Computed values

Within Boltzmann equation in the hybrid HSE06, Mg2Cr2VO2(PO4)3 [P1] (temperature: 600) is found to have a mode-averaged relative phonon linewidth ⟨Γ/ω⟩ (HSE06 + BTE, 600 K) of 3.23 % and a relative weight of the Wigner coherence term in κ_lat at 600 K (BTE with the HSE06 hybrid functional) of 28.55 %.